bare Mo(110) against SiOCH (modelled by methylated amorphous SiO2 with 2.8 Si-CH3 and 1.4 OH per nm²), initial uptake of bis(ethylcyclopentadienyl)ruthenium after the inhibitor acetic acid (100 Pa; a full layer wherever it stays), precursor pressure at the surface 10 Pa by transition-state theory on optB88-vdW//r2SCAN+rVV10 (no better than guessing on published processes) (remark: r2SCAN+rVV10 missed its lab check on sticking probabilities; first steps on ideal surfaces, not a film's selectivity; one patch of a glass that a learned potential made; the slab may have a lower form; this approach missed its lab check on selectivity) → log10 of the uptake rate on Mo(110) over that on SiOCH (150 °C) 13.3